Calculated properties

1T-TiSe2 (P-3m1), sheet, 1 layer | r2SCAN | average DOS within approximately ±0.2 eV of the Fermi level: 0.251 states/eV per atom
In2TeSe (P4/mmm) | r2SCAN | average DOS within approximately ±0.2 eV of the Fermi level: 0.395 states/eV per atom | Fermi velocity averaged over the Fermi surface: 9.008 10⁵ m/s